First-principles data

Crystal; Space group; Case; Method; Remark; ΔE_sub [eV]
BaAg2SiSe2Te2; C2; Cl substituting for Se, 1 of 8 replaced; optB88-vdW; doubtful: it includes the strain energy of another functional's geometry; 0.1
Nb6IrSn; Pm-3; Ga substituting for Sn, 1 of 4 replaced; LAK; doubtful: it includes the strain energy of another functional's geometry; -0.7
AlB2-type titanium diboride; -; Se substituting for B, 1 of 16 replaced; DFT-LDA; doubtful: it includes the strain energy of another functional's geometry; 6.3
Pd8InGa2; Immm; Au substituting for Pd (next to 2 Ga, 2 In and 7 Pd), 1 of 24 replaced; r²SCAN+rVV10; doubtful: it includes the strain energy of another functional's geometry; 0.1
Mg2GaSbN4; Pmn21; Co substituting for Ga, 1 of 4 replaced; GGA-PBEsol; -; 2.8
K2CuNiF6; I4/mmm; Ba substituting for K, 1 of 6 replaced; GGA-PBEsol; -; -3.1
Hf6NiTe2; P31m; P substituting for Te, 1 in 6; GGA-PBEsol; -; -1.3
Ga5AlAsSb5; Pm; Ge substituting for Ga (site 5 of 5), 1 of 20 replaced; GGA-PBEsol; doubtful; 0.8
LiCdInSe3; Cm; P substituting for Se (next to 1 Cd, 2 In and 1 Li), 1 of 18 replaced; GGA-PBEsol; -; 2.1
Li3PS4; Pmn21; Br substituting for S (site 2 of 3), 1 in 16; rMS-RPBEl; doubtful: it includes the strain energy of another functional's geometry; 0.6
Cd5HgSe6; R3; Sb substituting for Se (site 3 of 4), 1 of 12 replaced; HSE; doubtful: it includes the strain energy of another functional's geometry; 2.6
BaPd5; P6/mmm; La substituting for Ba, 1 in 6; r²SCAN+D3(BJ)+SOC; doubtful: it includes the strain energy of another functional's geometry; -1.4
pyrochlore-type indium pyrosilicate; -; Ge substituting for O (4-fold site), 1 of 28 replaced; r²SCAN; -; 9.4
L12 FePd3; -; Mo substituting for Fe, 1 of 8 replaced; r²SCAN; -; 0.5
BaNiGa2; Cmcm; Cu substituting for Ni, 1 in 8; HSE; -; 0.3
ZrTiGe; I4/mmm; Hf substituting for Ti, 1 of 10 replaced; r²SCAN; -; 0.3
SnGe3SeTe3; Cm; Bi substituting for Ge (site 3 of 3), 1 of 18 replaced; DFT-LDA; doubtful: it includes the strain energy of another functional's geometry; 0.3
ScPdIn5; P4/mmm; Ta substituting for Sc, 1 of 4 replaced; HSE; -; 3.0
CaIn2As2O7; R32; Ir substituting for As, 1 of 6 replaced; HSE; doubtful: it includes the strain energy of another functional's geometry; 4.4
Zr4InN3; P63/mmc; P substituting for N (site 2 of 2), 1 of 18 replaced; SevenNet-0 (machine-learned potential); -; 1.5
Ba2OFAt; C2/m; K substituting for Ba (5-fold site), 1 of 12 replaced; GGA-PBEsol; -; 3.9
Ga2Al3P5; C2; Ge substituting for Al (site 2 of 2), 1 of 9 replaced; GGA-PBEsol; -; 1.9
Sn4Si4C3Ge5; P1; As substituting for Ge (site 1 of 5), 1 in 10; r²SCAN; doubtful: it includes the strain energy of another functional's geometry; -0.1
MgYAu2; P63/mmc; Pb substituting for Mg, 1 of 8 replaced; MACE-MPA-0 (machine-learned potential); -; 0.7
L12 trinickel silicide; -; Ti substituting for Si, 1 of 8 replaced; MACE-MPA-0 (machine-learned potential); -; 0.0
Fr3Bi; Fm-3m; Ge substituting for Bi, 1 of 8 replaced; r²SCAN+SOC; doubtful: it includes the strain energy of another functional's geometry; 2.5
Ba2Bi2O7; Imma; Cs substituting for Ba (site 2 of 2), 1 of 8 replaced; GGA-PBEsol; -; 4.9
bismuth orthotantalate (BiTaO4); Pnc2; Sn substituting for Bi, 1 of 4 replaced; r²SCAN; -; 0.4
MgCd2Se3; Cm; S substituting for Se (site 2 of 6), 1 of 12 replaced; r²SCAN; -; -0.2
orthorhombic SrCuO2; -; W substituting for Cu, 1 of 8 replaced; AM05; doubtful: it includes the strain energy of another functional's geometry; -1.0
Hf5S3Se5Te2; P3m1; I substituting for Se (site 2 of 5), 1 in 15; r²SCAN+SOC; doubtful: it includes the strain energy of another functional's geometry; 0.9
Mg2ZrPt3; P4/mmm; Hf substituting for Zr, 1 in 4; LAK; doubtful: it includes the strain energy of another functional's geometry; -0.2